Task: estimate the PBEsol result for cubic BaTiO₃ (+0.5% uniaxial strain along [110]).
Answer: lowest zone-center optical phonon frequency (negative if imaginary) -207.2 cm⁻¹

Q: What does AM05 give for scandium aluminum nitride (ScAlN₂) (P4/mmm)?
A: The lowest zone-center optical phonon frequency (negative if imaginary) is 227.9 cm⁻¹.

Q: What does PET-OMat-S (machine-learned potential) give for mercury zinc sulfide (HgZnS₂) (R3m)?
A: The lowest zone-center optical phonon frequency (negative if imaginary) is 41.50 cm⁻¹.

Q: What does PBE give for scandium aluminum nitride (Sc₄AlN₅) (R3̄m)?
A: The lowest zone-center optical phonon frequency (negative if imaginary) is 121.2 cm⁻¹.

Q: What does PET-OMat-S (machine-learned potential) give for intermetallic Fe₂CoPd (P4/mmm)?
A: The lowest zone-center optical phonon frequency (negative if imaginary) is 111.2 cm⁻¹.

Q: What does MACE-MPA-0 (machine-learned potential) give for In₂Al₂O₃S₃ (R3)?
A: The lowest zone-center optical phonon frequency (negative if imaginary) is 36.65 cm⁻¹.

Task: estimate the PBE result for fluorite-type PtSn₂ (-2.4% biaxial strain in the (001) plane, other dimensions held).
Answer: lowest zone-center optical phonon frequency (negative if imaginary) 134.7 cm⁻¹

Q: What does LDA give for K₂Be₂AsSb (P6̄m2) (remark: doubtful)?
A: The lowest zone-center optical phonon frequency (negative if imaginary) is 59.78 cm⁻¹.

Q: What does MACE-MPA-0 (machine-learned potential) give for CrPO5 (P4/n) (remark: doubtful: it relaxed to a cell whose proportions differ from the given one's by over 8%)?
A: The lowest zone-center optical phonon frequency (negative if imaginary) is 96.05 cm⁻¹.

Q: What does PET-OMat-S (machine-learned potential) give for intermetallic Co₇Pd₃ (P3m1)?
A: The lowest zone-center optical phonon frequency (negative if imaginary) is 41.33 cm⁻¹.

Task: estimate the MACE-MPA-0 (machine-learned potential) result for PdPTe (Cm) (remark: doubtful: it relaxed to a cell whose proportions differ from the given one's by over 8%).
Answer: lowest zone-center optical phonon frequency (negative if imaginary) 63.09 cm⁻¹

Task: estimate the MACE-MPA-0 (machine-learned potential) result for WMoIrPt (Pmm2).
Answer: lowest zone-center optical phonon frequency (negative if imaginary) 89.00 cm⁻¹

Q: What does MACE-MPA-0+D3(BJ) (machine-learned potential) give for tetragonal SrTiO3 (I4/mcm) (-3% biaxial strain in the (001) plane)?
A: The lowest zone-center optical phonon frequency (negative if imaginary) is -160.4 cm⁻¹.

Q: What does PBE give for rhombohedral CsGeCl₃ (R3m) (-1.5% biaxial strain in the (0001) plane)?
A: The lowest zone-center optical phonon frequency (negative if imaginary) is 26.96 cm⁻¹.

Q: What does MACE-MPA-0 (machine-learned potential) give for W2MoO9 (Cmmm)?
A: The lowest zone-center optical phonon frequency (negative if imaginary) is -209.5 cm⁻¹.

Q: What does rigid-ion Morse (force field) give for TiSnSi2O8 (P-4m2)?
A: The lowest zone-center optical phonon frequency (negative if imaginary) is 12.83 cm⁻¹.

Task: estimate the PET-OMat-S (machine-learned potential) result for silver palladium oxide (Ag₂PdO₂) (Immm).
Answer: lowest zone-center optical phonon frequency (negative if imaginary) 39.90 cm⁻¹

Task: estimate the PBEsol result for TiSiC₂ (P3m1) (+1.5% biaxial strain in the (0001) plane).
Answer: lowest zone-center optical phonon frequency (negative if imaginary) 209.9 cm⁻¹

Task: estimate the r2SCAN+D3(BJ)-ATM result for α-Si₃N₄ (P31c) (-2.4% biaxial strain in the (0001) plane).
Answer: lowest zone-center optical phonon frequency (negative if imaginary) 198.9 cm⁻¹ and mean high-frequency relative permittivity 3.992
As measured, unstrained Si3N4 (phase not stated) has an electronic permittivity of 4.

Q: What does PBE give for intermetallic NiCu₂ (Fm3̄m)?
A: The lowest zone-center optical phonon frequency (negative if imaginary) is 175.8 cm⁻¹.

Q: What does PBEsol give for MgCdZn2O4 (Amm2) (-0.8% uniaxial strain along [010])?
A: The lowest zone-center optical phonon frequency (negative if imaginary) is 38.31 cm⁻¹.

Task: estimate the PBE result for intermetallic MoRh (R3̄m).
Answer: lowest zone-center optical phonon frequency (negative if imaginary) 107.9 cm⁻¹

Q: What does PBE give for sodium magnesium arsenide (NaMgAs) (P4/nmm) (-1.5% uniaxial strain along [001])?
A: The lowest zone-center optical phonon frequency (negative if imaginary) is 79.87 cm⁻¹.

Q: What does MACE-MPA-0 (machine-learned potential) give for lead calcium tin oxide (PbCaSn₂O₆) (I4̄2m)?
A: The lowest zone-center optical phonon frequency (negative if imaginary) is -134.9 cm⁻¹.